Calculated properties

Formula & Space group & lab value & Method & Result \\
\hline
NiCu4Zn4 & I4/mmm, no. 139 & - & DFT (r2SCAN) & density 8.72 g/cm³; energy above competing phases 30 meV/atom; cohesive energy 3.01 eV/atom; states at Fermi level 0.34 per eV per atom \\
MnAg2 & I4/mmm, no. 139 & - & DFT (r2SCAN) & density 8.96 g/cm³; energy above competing phases 49 meV/atom; cohesive energy 2.96 eV/atom; states at Fermi level 0.37 per eV per atom \\
Cu11CoIn4S16 & P-4, no. 81 & - & r²SCAN+rVV10 & density 4.74 g/cm³; energy above competing phases 17 meV/atom; cohesive energy 3.92 eV/atom; states at Fermi level 0.61 per eV per atom \\
GdNiO3 & Pnma & - & r²SCAN+U & density 8.08 g/cm³; energy above competing phases -23 meV/atom \\
PbThTe3 & Fddd, no. 70 & - & DFT (r2SCAN) & density 6.67 g/cm³; energy above competing phases 5 meV/atom; cohesive energy 4.16 eV/atom \\
BaLa2Th(BO3)4 & P-1, no. 2 & - & DFT (r2SCAN) & density 5.72 g/cm³; energy above competing phases 24 meV/atom; cohesive energy 7.03 eV/atom \\
PtZn4 & I4/m, no. 87 & - & DFT (r2SCAN) & density 10.86 g/cm³; energy above competing phases 24 meV/atom; cohesive energy 2.66 eV/atom; states at Fermi level 0.21 per eV per atom \\
Co3NiSi8 & Pm-3m & - & DFT (r2SCAN) & density 5.06 g/cm³; energy above competing phases -10 meV/atom; cohesive energy 5.10 eV/atom; states at Fermi level 0.26 per eV per atom \\
Hf3Rh2Pd5Ag10 & P4/mmm & - & DFT (r2SCAN) & density 11.88 g/cm³; energy above competing phases 47 meV/atom; cohesive energy 4.37 eV/atom; states at Fermi level 0.34 per eV per atom \\
Pd6Te & R-3m, no. 166 & - & DFT (r2SCAN) & density 11.29 g/cm³; energy above competing phases 35 meV/atom; states at Fermi level 0.72 per eV per atom \\
Li2ZnGeS4 & I-4 & Li2ZnGeS4 (α, orthorhombic): density = 2.922 g/cm³ (X-ray density) & DFT (r2SCAN) & density 2.91 g/cm³; energy above competing phases -22 meV/atom; cohesive energy 3.58 eV/atom \\
Sr2Ge3O8 & P-3, no. 147 & - & DFT (r2SCAN) & density 4.62 g/cm³; cohesive energy 5.18 eV/atom \\
HgBSe & R-3m, no. 166 & - & r²SCAN+rVV10 & density 8.05 g/cm³; energy above competing phases 80 meV/atom; cohesive energy 3.36 eV/atom; states at Fermi level 0.08 per eV per atom \\
Sc3InO6 & Ibca, no. 73 & - & DFT (r2SCAN) & density 4.70 g/cm³; energy above competing phases 26 meV/atom; cohesive energy 6.48 eV/atom \\
Y4ZrRuRhN & Cc, no. 9 & - & DFT (r2SCAN) & density 6.45 g/cm³; energy above competing phases 83 meV/atom; cohesive energy 5.68 eV/atom; states at Fermi level 0.71 per eV per atom \\
Hg2GeTe4 & Pmn21, no. 31 & - & r²SCAN+rVV10 & density 7.02 g/cm³; cohesive energy 2.33 eV/atom \\
Pd5Au7 & Immm, no. 71 & - & DFT (r2SCAN) & density 16.14 g/cm³; energy above competing phases 3 meV/atom; cohesive energy 3.81 eV/atom; states at Fermi level 0.32 per eV per atom \\
PbTiTeO6 & Pna21, no. 33 & - & DFT (r2SCAN) & density 6.94 g/cm³; energy above competing phases 20 meV/atom; cohesive energy 4.89 eV/atom \\
K3SbTe3 & P213, no. 198 & - & r²SCAN+rVV10 & density 3.78 g/cm³; energy above competing phases -56 meV/atom; cohesive energy 2.80 eV/atom \\
aluminium monosulfide & Pnnm, no. 58 & - & DFT (r2SCAN) & density 2.11 g/cm³; cohesive energy 4.25 eV/atom \\
CdZnSbAs & P21/c & - & DFT (r2SCAN) & density 6.43 g/cm³; energy above competing phases 51 meV/atom; cohesive energy 2.10 eV/atom \\
MgSe2 & Pnnm, no. 58 & - & DFT (r2SCAN) & density 4.34 g/cm³; energy above competing phases 40 meV/atom; cohesive energy 3.21 eV/atom \\
TaW2O7F2 & C2, no. 5 & - & DFT (r2SCAN) & density 6.74 g/cm³; energy above competing phases 10 meV/atom; cohesive energy 6.46 eV/atom; states at Fermi level 0.21 per eV per atom \\
SrZn2Ga2N4 & P4/m, no. 83 & - & DFT (r2SCAN) & density 6.11 g/cm³; energy above competing phases 26 meV/atom; cohesive energy 3.79 eV/atom \\